Computed values

Within DFT-r2SCAN, the (101) facet of CPaSi2V2 (space group P4/mmm, no. 123) is found to have an E_surf of 2.23 J m⁻².
Within DFT-r2SCAN, the (100) facet of HfO4Sn (space group Cmmm, no. 65) is found to have an E_surf of 1.40 J m⁻².